Calculated properties

hafnium titanium copper telluride Hf$_5$TiCuTe$_2$ in Amm2, no. 38 / HSE06 / DOS near E$_F$ (about ±0.4 eV): 0.406 states/eV per atom / formation energy referenced to the P$\bar{6}$2m phases of Hf$_6$CuTe$_2$ and Ti$_6$CuTe$_2$: 24.07 meV atom⁻¹
calcium scandium copper germanide CaScCu$_2$Ge$_2$ in P$\bar{3}$m1, no. 164, neutral v$_{\mathrm{Sc}}$ defect, cell size N$_{atoms}$ = 24 / r2SCAN+SOC / DOS near E$_F$ (about ±0.4 eV): 0.339 states/eV per atom
scandium palladium telluride Sc$_2$Pd$_9$Te in P4/mmm, no. 123, Pt$_{\mathrm{Pd}}$ defect (site 4 of 4), dopant: Pt, 11.1% / WC / DOS near E$_F$ (about ±0.4 eV): 0.646 states/eV per atom
iridium platinum germanide IrPt$_3$Ge$_4$ in Pm, no. 6, neutral v$_{\mathrm{Ir}}$ defect, cell size N$_{atoms}$ = 32 / PBEsol / DOS near E$_F$ (about ±0.4 eV): 0.265 states/eV per atom
Zr-Ga-Sn compound Zr$_5$GaSn$_3$ in P6$_3$/mcm, no. 193, Ta$_{\mathrm{Zr}}$ defect (8-fold site), sublattice concentration 1/20 / HSE06 / DOS near E$_F$ (about ±0.4 eV): 0.472 states/eV per atom
Ga5Al3N6As2 in P3m1 / PBEsol / DOS near E$_F$ (about ±0.4 eV): 0.158 states/eV per atom
calcium titanium iridium germanide CaTiIr$_2$Ge in I$\bar{4}$m2, no. 119, neutral Ti$_{\mathrm{Ca}}$ defect, cell size N$_{atoms}$ = 25 / MS0 / DOS near E$_F$ (about ±0.4 eV): 0.630 states/eV per atom
Nb5Si3 in Fmmm / r2SCAN+SOC / DOS near E$_F$ (about ±0.4 eV): 0.391 states/eV per atom
La-Ir-Pt-Ga compound LaIrPtGa$_2$ in Cmme, no. 67, Ge$_{\mathrm{Ga}}$ defect (5-fold site), sublattice concentration 1/12 / HSE06 / DOS near E$_F$ (about ±0.4 eV): 0.423 states/eV per atom
Y-Au-Zn compound Y$_3$AuZn$_2$ in P4/mmm, no. 123 / LDA / DOS near E$_F$ (about ±0.4 eV): 0.768 states/eV per atom
lithium ruthenium lead oxide LiRuPb$_2$O$_6$ in P2$_1$/c, no. 14, Cl$_{\mathrm{O}}$ defect (site 3 of 3), sublattice concentration 1/24 / HSE06 / DOS near E$_F$ (about ±0.4 eV): 0.104 states/eV per atom / spin polarization around the Fermi energy: 4.42 % / total spin moment per cell: 5.341 μB / max. atomic spin moment m$_s$: 1.499 μB
Pt2CuGa in I4/mmm / r2SCAN+SOC / DOS near E$_F$ (about ±0.4 eV): 0.258 states/eV per atom
Ba$_4$AsSe$_2$ in P2$_1$/m, no. 11 / PBEsol / DOS near E$_F$ (about ±0.4 eV): 0.554 states/eV per atom
Ba$_2$CuPoO$_6$ in Fm$\bar{3}$m, no. 225, neutral Cu$_{\mathrm{Po}}$ defect, cell size N$_{atoms}$ = 40 / r2SCAN+D3(BJ) / DOS near E$_F$ (about ±0.4 eV): 0.375 states/eV per atom
yttrium aluminum nitride Y$_6$Al$_2$N in Fm$\bar{3}$m, no. 225, neutral v$_{\mathrm{Al}}$ defect, cell size N$_{atoms}$ = 36 / r2SCAN+D3(BJ) / DOS near E$_F$ (about ±0.4 eV): 0.817 states/eV per atom
1T-titanium(IV) telluride in P$\bar{3}$m1, no. 164, Au$_{\mathrm{Ti}}$ defect, sublattice concentration 1/9 / vdW-DF-cx / DOS near E$_F$ (about ±0.4 eV): 0.548 states/eV per atom
manganese germanide Mn$_3$Ge in I4/mmm, no. 139 / r2SCAN / DOS near E$_F$ (about ±0.4 eV): 0.536 states/eV per atom / spin polarization around the Fermi energy: -28.76 % / max. atomic spin moment m$_s$: 3.710 μB; vs expt.: ordered moment = 1.7 μB (D0_22, for Mn, 298 K, composition Mn3.4Ge, site II, alternative solution)
Ta2CrMn8Al in P3m1, neutral Ta vacancy (next to 3 Al, 12 Mn and 1 Ta), 36-atom cell / PBEsol / DOS near E$_F$ (about ±0.4 eV): 1.229 states/eV per atom / spin polarization around the Fermi energy: -0.61 % / total spin moment per cell: 1.221 μB / max. atomic spin moment m$_s$: 0.440 μB
Mn-Fe-Pd compound Mn$_2$Fe$_2$Pd$_3$ in Imm2, no. 44 / PBEsol (remark: doubtful) / DOS near E$_F$ (about ±0.4 eV): 1.047 states/eV per atom / spin polarization around the Fermi energy: 4.10 % / max. atomic spin moment m$_s$: 2.517 μB
vanadium molybdenum antimonide VMoSb$_4$ in Cm, no. 8, Re$_{\mathrm{Mo}}$ defect, sublattice concentration 1/6 / r2SCAN / DOS near E$_F$ (about ±0.4 eV): 0.502 states/eV per atom
hafnium zirconium iron selenide Hf$_3$Zr$_3$FeSe$_2$ in P31m, no. 157 / mBEEF / DOS near E$_F$ (about ±0.4 eV): 0.665 states/eV per atom
Ti-Fe-Co-Au compound Ti$_4$Fe$_4$Co$_{15}$Au in R3m, no. 160 / PBEsol (remark: doubtful) / DOS near E$_F$ (about ±0.4 eV): 1.212 states/eV per atom / spin polarization around the Fermi energy: -57.35 % / max. atomic spin moment m$_s$: 2.797 μB
WC-type niobium mononitride, Zn$_{\mathrm{Nb}}$ defect, dopant: Zn, 12.5% / LDA / DOS near E$_F$ (about ±0.4 eV): 0.413 states/eV per atom
barium lanthanum oxide BaLaO in P4/nmm, no. 129, Gd$_{\mathrm{La}}$ defect, sublattice concentration 1/8 / HSE06 (remark: doubtful: the cell isn't fully relaxed) / DOS near E$_F$ (about ±0.4 eV): 0.620 states/eV per atom / spin polarization around the Fermi energy: 8.79 % / total spin moment per cell: 7.907 μB / max. atomic spin moment m$_s$: 6.976 μB
Ta$_2$GaC MAX phase, W$_{\mathrm{Ta}}$ defect, sublattice concentration 1/16 / vdW-DF / DOS near E$_F$ (about ±0.4 eV): 0.372 states/eV per atom
La-Ag-Bi compound La$_2$AgBi in P4/mmm, no. 123, neutral La$_{\mathrm{i}}$ defect, cell size N$_{atoms}$ = 32 / LDA / DOS near E$_F$ (about ±0.4 eV): 0.863 states/eV per atom
ZrTi$_3$Ge$_3$Si$_5$ in P2, no. 3 / r2SCAN+D3(BJ) / DOS near E$_F$ (about ±0.4 eV): 0.344 states/eV per atom
Ca-Cu-Au compound Ca$_6$Cu$_2$Au in P$\bar{3}$1m, no. 162 / LDA / DOS near E$_F$ (about ±0.4 eV): 0.664 states/eV per atom
La2Pd4AuSb3 in C222 / PBEsol / DOS near E$_F$ (about ±0.4 eV): 0.467 states/eV per atom
yttrium cobalt silicide YCoSi in P4/nmm, no. 129, neutral Si$_{\mathrm{Co}}$ defect, cell size N$_{atoms}$ = 24 / r2SCAN / DOS near E$_F$ (about ±0.4 eV): 0.568 states/eV per atom / spin polarization around the Fermi energy: 3.52 % / total spin moment per cell: 0.570 μB / max. atomic spin moment m$_s$: 0.671 μB
SrMgAg5 in I-4m2, neutral Sr interstitial, 28-atom cell / r2SCAN / DOS near E$_F$ (about ±0.4 eV): 0.320 states/eV per atom
Ru-Ir-Co compound RuIr$_3$Co$_3$ in P6$_3$/m, no. 176, neutral v$_{\mathrm{Co}}$ defect, cell size N$_{atoms}$ = 28 / PBEsol / DOS near E$_F$ (about ±0.4 eV): 1.349 states/eV per atom / spin polarization around the Fermi energy: 3.36 % / total spin moment per cell: 12.07 μB / max. atomic spin moment m$_s$: 1.188 μB